Y₂Sc₂GaN₅ (R3̄m), Scᵢ× defect, vs. pure elements, 30 atoms/cell | r²SCAN (remark: doubtful: the cell, or its vacuum, may be too small for this result) | formation energy E_f: 1.40 eV
Zr2MoCu (Fm-3m), neutral Zr vacancy, 32-atom cell, from the pure elements | PET-MAD-S 1.6 (machine-learned potential) | formation energy E_f: 4.82 eV
PtCu₆ (I4/mmm), Cᵢ× defect, platinum-rich, 35 atoms/cell | r²SCAN | formation energy E_f: 2.02 eV
KNaAu2Se2 (Amm2), neutral Na interstitial, 24-atom cell, from the pure elements | r²SCAN+D3(BJ)-ATM | formation energy E_f: 0.67 eV
Ba₃PdSn₃ (P1̄), Vac_Pd× defect, vs. pure elements, 28 atoms/cell | PBEsol | formation energy E_f: 1.63 eV
YIrZn₄ (F4̄3m), Vac_Zn× defect, vs. pure elements, 24 atoms/cell | PBEsol | formation energy E_f: 1.55 eV
Ga₄Al₃N₇ (Cm), Al_Ga× defect (site 4 of 4), vs. pure elements, 28 atoms/cell | PBEsol+D3(BJ) (remark: doubtful: it includes the strain energy of another functional's geometry) | formation energy E_f: -1.69 eV
HfZrN2 (Pmmn), neutral N vacancy, 32-atom cell, from the pure elements | vdW-DF2 (remark: doubtful: it includes the strain energy of another functional's geometry) | formation energy E_f: 3.63 eV
HfCoNiSi₃ (R3m), Vac_Si× defect (next to 3 Co and 1 Ni), vs. pure elements, 24 atoms/cell | PBEsol | formation energy E_f: 1.83 eV
β-Mn-type Pd₃Ag₂S, Ag_Pd× defect, vs. pure elements, 24 atoms/cell | MACE-MPA-0 (machine-learned potential) | formation energy E_f: 0.67 eV
In₅AlP₅Sb (P3m1), P_In× defect (site 1 of 5), vs. pure elements, 48 atoms/cell | r²SCAN+D3(BJ)-ATM | formation energy E_f: 2.56 eV
ordered Mg₀.₁₂₅Cd₀.₇₅Hg₀.₁₂₅Te (P1), Hgᵢ× defect, vs. pure elements, 32 atoms/cell | r²SCAN+SOC (remark: doubtful: it includes the strain energy of another functional's geometry) | formation energy E_f: 1.29 eV